Simulation summary

We ran ωB97X-D3(BJ) on the gas-phase reaction Hf(CH3O)(MeCp)2(CH3) + HOSiH2OSiH2OH → Hf(OSiH2OSiH2OH)(MeCp)2(CH3) + CH3OH (second reactant: a molecular model of a pair of neighbouring silanols; surface modeled: silica) and found that its H-O distance (shorter reacting bond in the second reactant) is 0.96 Å, its H-O Mayer bond order (shorter reacting bond in the second reactant) is 0.94 and its H-O distance (longer reacting bond in the second reactant) is 0.97 Å.
We ran ωB97X-D3(BJ) on the gas-phase reaction Ni(acac)2 + SiH2Cl2 → Ni(SiHCl2)(acac) + Hacac (Hacac: acetylacetone (enol), acac: acetylacetonate) and found that its H-O distance (new bond in the second product) is 1.01 Å and its H-O Mayer bond order (new bond in the second product) is 0.86.
When the reactant complex of the gas-phase protolysis Rh(hfac)(CO)2 + HN(CH3)2 → Rh(N(CH3)2)(CO)2 + Hhfac (singlet; Hhfac: hexafluoroacetylacetone (enol), hfac: hexafluoroacetylacetonate) is calculated with ωB97X-D3(BJ), the H-O distance (bond that the reaction forms) is 2.17 Å and the H-O Mayer bond order (bond that the reaction forms) is 0.03.
We ran ωB97X-D3(BJ) on the gas-phase silylation Rh(acac)(cod) + SiH2Cl2 → Rh(SiHCl2)(cod) + Hacac (Hacac: acetylacetone (enol), acac: acetylacetonate, cod: 1,5-cyclooctadiene) and found that its H-O distance (new bond in the second product) is 1.01 Å and its H-O Mayer bond order (new bond in the second product) is 0.86.
When the transition state of the gas-phase silylation Co(acac)2 + SiHCl3 → Co(SiCl3)(acac) + Hacac (quartet path; Hacac: acetylacetone (enol), acac: acetylacetonate) is calculated with ωB97X-D3(BJ), the H-O distance (forming bond) is 1.23 Å and the H-O Mayer bond order (forming bond) is 0.36.